Crystal	Space group	Case	Functional	Remark	Result
Ba2SrMoO6	P21/c	species: CO2	r2SCAN	-	negative of the reaction energy for CO$_{2}$ uptake 2.34 eV per molecule; first-step gravimetric CO$_{2}$ capacity 15.9 %
Ba2ScOsO6	Fm-3m	-	r2SCAN	-	negative of the reaction energy for CO$_{2}$ uptake 1.29 eV per molecule; first-step gravimetric CO$_{2}$ capacity 10.9 %
BiO$_{6}$Ra$_{2}$Y	Fm-3m, #225	species: CO2	r2SCAN+rVV10	-	negative of the reaction energy for CO$_{2}$ uptake 1.68 eV per molecule; first-step gravimetric CO$_{2}$ capacity 10.4 %
Ba$_{2}$O$_{6}$RuSc	Fm-3m, #225	-	r2SCAN	-	negative of the reaction energy for CO$_{2}$ uptake 1.33 eV per molecule; first-step gravimetric CO$_{2}$ capacity 12.8 %
Ba$_{2}$IrO$_{6}$Sc	Fm-3m, #225	-	r2SCAN	-	negative of the reaction energy for CO$_{2}$ uptake 1.41 eV per molecule; first-step gravimetric CO$_{2}$ capacity 9.1 %
O$_{5}$ReSr$_{2}$	C2/m, #12	-	r2SCAN	the crystal is unstable	negative of the reaction energy for CO$_{2}$ uptake 1.93 eV per molecule
SrAg2O4	I41/a	species: CO2	r2SCAN	-	negative of the reaction energy for CO$_{2}$ uptake 1.28 eV per molecule; first-step gravimetric CO$_{2}$ capacity 12.0 %
Ba$_{2}$LiO$_{6}$Pu	Fm-3m, #225	-	r2SCAN	-	negative of the reaction energy for CO$_{2}$ uptake 1.62 eV per molecule; first-step gravimetric CO$_{2}$ capacity 8.5 %
MoO$_{5}$Tl$_{4}$	P2$_{1}$, #4	species: CO2 O2	r2SCAN	-	negative of the reaction energy for CO$_{2}$ uptake 1.48 eV per molecule; first-step gravimetric CO$_{2}$ capacity 4.4 %; negative of the reaction energy for O$_{2}$ uptake 2.22 eV per molecule; first-step gravimetric O$_{2}$ capacity 0.8 %
Ba$_{2}$CrNbO$_{6}$	R-3m, #166	-	r2SCAN	the crystal is unstable	negative of the reaction energy for CO$_{2}$ uptake 2.07 eV per molecule
Sr3ZnPtO6	R-3c	-	r2SCAN	-	negative of the reaction energy for CO$_{2}$ uptake 2.02 eV per molecule; first-step gravimetric CO$_{2}$ capacity 16.6 %
LiSr2OsO6	I4/m	-	r2SCAN	-	negative of the reaction energy for CO$_{2}$ uptake 1.37 eV per molecule; first-step gravimetric CO$_{2}$ capacity 18.8 %
Ba$_{2}$NbO$_{6}$Pu	C2/m, #12	-	r2SCAN	-	negative of the reaction energy for CO$_{2}$ uptake 3.22 eV per molecule; first-step gravimetric CO$_{2}$ capacity 3.1 %
CK$_{4}$O$_{5}$	P-1, #2	species: CO2	r2SCAN	-	negative of the reaction energy for CO$_{2}$ uptake 3.37 eV per molecule; first-step gravimetric CO$_{2}$ capacity 8.9 %